Simulation summary

HSE06 (partly with r²SCAN force constants) + T-matrix and Boltzmann transport gives Ge incorporated on the Si sublattice in zinc blende SiC (neutral, 1e20 defects/cm³) (remark: the same calculation in r2SCAN missed its lab check; may not be converged in the phonon mesh) a phonon thermal conductivity at 200 K of 400 W m-1 K-1, a phonon thermal conductivity at 400 K of 209 W m-1 K-1 and a phonon thermal conductivity at 600 K of 146 W m-1 K-1.